- an O vacancy near the interface of nitrided SiO2 on the polar faces of 4H-SiC, 0.6 Å into the amorphous SiO2 from interface 2, the C face, (000-1), of 4H-SiC against nitrided SiO2, total charge 0, reaction: Si-C + H2O → Si-OH + H-C: HISS (remark: one path at one site in one model; an end point may not be fully relaxed; may include a change elsewhere in the stack; not checked against measurements) E$_{TS}$ − E$_{FS}$ 2.21 eV
- an intermediate of the gas-phase ligand exchange Nb(CH3)3F2 + Al(CH3)3 → Nb(CH3)4F + Al(CH3)2F, singlet, with both the old and the new bonds: PBE0-D3(BJ)//ωB97X-D3(BJ) (remark: not checked against measurements) 298 K enthalpy referenced to the isolated reactants -48.1 kJ mol⁻¹
- the reaction SiH3N(CH3)2* → N(CH3)2* + SiH3* on Si-terminated Mo3Si(110) precovered with 3.0 CO per nm², 1.35 nm² cell: harmonic transition-state theory on r2SCAN+rVV10//rev-vdW-DF2 (remark: the same calculation in rev-vdW-DF2 missed its lab check on clean surfaces' barriers; may be too fast, as any rise to the separated fragments isn't counted) log10(k$_f$/s⁻¹) at 200 °C -4.7, log10(k$_f$/s⁻¹) at 300 °C -1.5, log10(k$_f$/s⁻¹) at 400 °C 0.7, log10 of the reactive sticking probability at 300 °C, assuming no blocking by the layer -0.1
- fluorinated monoclinic HfO2(-111), with 18.3 F per nm², one impact of a neutral 50 eV Ar atom, incident along the normal, aimed at a point 0.1 Å from the highest Hf atom, on a line that passes 0.54 Å from F 1.8 Å above the top and 0.10 Å from Hf at the top, slab at 0 K: r2SCAN molecular dynamics (remark: the total energy wasn't well conserved; one trajectory, not a mean) maximum recoil energy E$_r$,max of O slab atoms 2.12 eV, maximum recoil energy E$_r$,max of Hf slab atoms 4.33 eV, maximum recoil energy E$_r$,max of F slab atoms 26.96 eV
- single In adatom on Si(100)-(2×1), with one OH and one H on each dimer, and every OH on the same side of the row: r2SCAN+rVV10 (remark: this method missed its lab check on metal adatoms) adsorption energy from the free atom, in one structure with a surface group's bond to H opened -1.095 eV
- a single Bi adatom on θ-TaN(0001), with a full layer of NH in the places of the next N: RPBE (remark: the same calculation in r2SCAN+rVV10 missed its lab check on barriers; it may desorb before it hops; it has partly or wholly broken a bond of the surface; an idealized termination) ΔE$_{hop}$, easy direction 1.197 eV
- interstitial H in amorphous In-Sc-O with an In/Sc atomic ratio of 5/1, charge -1, H bonded to an O whose In neighbours lie at 2.20, 2.23, 2.49 Å, next O at 1.54 Å from the H: DFT-r2SCAN (remark: a learned potential made the glass; this method's wavenumbers just missed their lab check) harmonic vibrational frequency of the O-H stretch 2599 cm-1, bond length d(O-H) 1.022 Å, Bader charge on H 0.62 e
- gaseous AlFCl2, name: dichlorofluoroaluminium: binary-encounter-Bethe (BEB) theory on G0W0 levels//ωB97X-D3(BJ) (remark: not checked against measurements) total ionization cross section at an incident electron energy of 200 eV 7.61 Å², total ionization cross section at an incident electron energy of 500 eV 4.49 Å², total ionization cross section at an incident electron energy of 1000 eV 2.73 Å²
- surface reaction Zn(C$_2$H$_5$)$_2$(ads) → Zn(C$_2$H$_5$)(ads) + C$_2$H$_5$(ads) on Ru(0001) at an initial C$_2$H$_5$ coverage of 4.9 nm⁻², cell cross-section 1.02 nm^2: optB88-vdW//rev-vdW-DF2 (remark: the same calculation in rev-vdW-DF2 missed its lab check on clean surfaces' barriers; the layer has a lower arrangement that the search missed; the search may have missed a lower arrangement of the layer; no saddle, as the path falls straight to the products) highest energy on the proposed pathway, relative to the vapour-phase reactant -1.00 eV
- monoclinic gallium sesquioxide, Zn at the Ga position neighboring Li in an interstitial position, charge +2, spin 1, on the Ga site with 4 O at a mean 1.84 Å, about Cs symmetry, nucleus: Ga with 4 O at 1.82 to 1.89 Å, 1.89 Å from the atom with the most spin, mean of 2 alike: DD-PBE0 on HSE06 geometries ⁶⁹Ga nuclear quadrupole coupling eQV_zz/h 25.4 MHz, ∫(ρ↑ − ρ↓) dV over the atom's Voronoi cell -0.006 electrons
- hydroxylated m-ZrO$_2$(-111) with 4.5 bridging OH groups per nm², reaction O-Zr(NEtMe)3* + OH → O-Zr(NEtMe)2(OH)* + NEtMe (ligand's substitution by a radical; following O-H* + Zr(NEtMe)4 → O-Zr(NEtMe)3* + HNEtMe; the grafted Zr is bonded to two O of the surface), periodic surface cell, 1.33 nm²: ωB97M-V//r2SCAN+rVV10 (remark: not checked against measurements) ΔE$_{rxn}$ from the separated reactants to the separated products -1.77 eV
- w-aluminium nitride, Sr at the Al position, M$_{tot}$ = 1 μ_B at q = 0, M$_{tot}$ = 0 μ_B at q = -1: DD-r2SCAN (remark: such values missed their lab check) E$_{em}$^vert (e⁻ capture, initial q = 0) 3.89 eV, vertical optical ionization energy, electron to the conduction band, initial charge state -1 5.67 eV, vertical emission energy for radiative hole capture at charge state -1 0.98 eV, optical ionization energy (vertical) for hole detrapping from charge 0 2.76 eV